DFT results

r²SCAN predicts that a neutral V vacancy in α-Mg2V2O7 (P21/c) has a change of the net moment by a vacancy of 1 μB.
r2SCAN+D4 gives a neutral missing tellurium atom in BiGeTe$_3$ (P-31m, No. 162) a change of the net moment by a vacancy of 0.00 μB.
r2SCAN+rVV10 gives a neutral missing selenium atom in Sr$_2$Cu$_2$CoO$_2$Se$_2$ (I4/mmm, No. 139) a change of the net moment by a vacancy of 0.00 μB.
r²SCAN gives a neutral Pt vacancy in CaPtGa (Pnma) a change of the net moment by a vacancy of 0.00 μB.
r2SCAN+rVV10 gives a neutral Tl vacancy in TlEr3Te2 (Immm) (remark: 4f moments left out) a change of the net moment by a vacancy of 0.00 μB.
r2SCAN+rVV10 predicts that a neutral Se vacancy in MgHg2CdSe4 (I-42m) has a change of the net moment by a vacancy of 0.00 μB.
r²SCAN predicts that a neutral Al vacancy in Al4SiC4 (P63mc) has a change of the net moment by a vacancy of 1.19 μB.
r2SCAN+rVV10 predicts that a neutral missing antimony atom in Sr$_2$ScSbO$_6$ (P2$_1$/c, No. 14) has a change of the net moment by a vacancy of 1 μB.